We ran r2SCAN ΔSCF on an oxygen–boron defect pair (Oᵢ–B_Si) in 4H-SiC [P6₃mc] (4H polytype, charge -1, on the Si site with 4 C at 1.89 to 1.90 Å, atom: B with 1 O at 1.43 Å and 3 C at 1.73 to 1.75 Å, part of the defect) (remark: such values missed their lab check, which had only other elements) and found that its B 1s BE shift referenced to the boron-on-silicon defect with charge -1 is 0.28 eV, its initial-state component of the B 1s XPS chemical shift, referenced to boron substituting for silicon in the -1 charge state is -0.05 eV and its B 1s XPS shift due to final-state effects (referenced to boron substituting for silicon in the -1 charge state) is 0.33 eV.

We ran LAK on Zr₂Ir [I4/mcm] (at the r2SCAN equilibrium geometry) (remark: the lattice has imaginary phonons at 295 K in one or more functionals) and found that its Fermi velocity averaged over the Fermi surface is 3.44 ×10⁵ m/s.

When polar orthorhombic (Pca2_1) ZrO₂, Al on 12.5% of cation sites, Ti on 6.25% of cation sites, compensating O vacancies on 3.12% of O sites (at zero stress, one Zr₂₆Al₄Ti₂O₆₂ SQS realization, spatially uniform switching, roles of polar and spacer layers exchanged) is calculated with r2SCAN+rVV10, the mean displacement of the anion sublattice relative to the cation sublattice is 0.432 Å and the effective charge of an anion over its travel is -1.96 e.

When an In atom (neighbours O at 2.02, 2.04, 2.16, 2.21 and 2.41 Å; nearest metal Ga at 3.11 Å; 4.9 Å from the defect) at an O vacancy (charge +1; the missing O was bonded to 1 In and 3 Zn; nearest metals In at 2.1 Å, Zn at 2.1 Å, Zn at 2.4 Å, Zn at 3.0 Å and Zn at 3.1 Å) in amorphous InGaZnO4 of low density (4.75 g/cm³) is calculated with r2SCAN (remark: a learned potential made the glass; it may ionize in a larger cell; this form is never the stable one in HSE06), the s-orbital spin population in the atom's PAW sphere is 0.004 electrons, the p spin population ρp inside the atom's PAW sphere is 0.003 electrons and the d-orbital spin population in the atom's PAW sphere is 0.001 electrons.